bare monoclinic HfO$_2$($\bar{1}$11) slab, one impact of a neutral 5 eV O atom, incident along the normal, aimed at a point 0.1 Å from the highest Hf atom, on a line that passes 1.69 Å from O at the top and 0.10 Å from Hf 0.9 Å below the top, slab at 0 K
functional: r²SCAN molecular dynamics
remark: not checked against measurements; one trajectory, not a mean
exit angle of the scattered O from the surface normal: 57 degrees
change in flight direction of the O projectile on reflection: 123 degrees

wurtzite ZnO containing 33.3 at.% magnesium relative to total cations, (0001) film, biaxial strain ε = -3%, one Zn$_{32}$Mg$_{16}$O$_{48}$ quasirandom cell, no domain walls
functional: PBEsol
remark: not checked against measurements
elastic stiffness coefficient c11 (Voigt notation): 206 GPa
elastic stiffness coefficient c12 (Voigt notation): 128 GPa
elastic stiffness coefficient c13 (Voigt notation): 112 GPa
elastic stiffness coefficient c33 (Voigt notation): 255 GPa
elastic stiffness coefficient c44 (Voigt notation): 32 GPa

MoSi2-type CuHf$_2$ (I4/mmm), crystal structure from r2SCAN
functional: r²SCAN + spin-orbit coupling
mean Fermi velocity v$_F$: 4.45 ×10⁵ m/s

gas-phase abstraction Ir(EtCp)(cod) + H → Ir(cyclo[C(CH2CH2)CHCHCHCH])(cod) + H2, cod: 1,5-cyclooctadiene
functional: PBE0-D3(BJ)//ωB97X-D3(BJ)
remark: the same calculation in ωB97M-V missed its lab check on activation energies
activation enthalpy at 298 K relative to the separated reactants on the doublet surface: 24.6 kJ/mol